DFT results

| Formula | Case | Functional | Remark | Quadrupole coupling C_Q of ¹⁷O [MHz] |
|---|---|---|---|---|
| amorphous InGaZnO₄ with a low mass density of 5.53 g cm⁻³ | O atom (bonded to 2 In, 1 Ga and 1 Zn; 3.59 Å from the defect) at an O vacancy (charge +2; the missing O was bonded to 2 In and 1 Zn; nearest metals Zn at 2.8 Å, In at 2.9 Å, Zn at 3.2 Å, In at 3.3 Å and Ga at 3.6 Å) | LAK on r²SCAN geometries | such values missed their lab check; a learned potential made the glass | -2.67 |